Computed values

compound  space group  case  theory  result
tetragonal RbBiRu2O6  P4/mmm, tetragonal  same cell size and shape as KBiRu2O6  r2SCAN  nearest-neighbor distance averaged over all atoms 2.098 Å; ⟨dNN⟩ (Rb site, 12-fold coordination) 2.908 Å
Ru4Ir  P-3m1  -1.5% uniaxial strain along [0001], other dimensions held  PBE  nearest-neighbor distance averaged over all atoms 2.633 Å; shortest Ir nearest-neighbour distance 2.660 Å; longest Ir–neighbour distance in the first coordination sphere 2.729 Å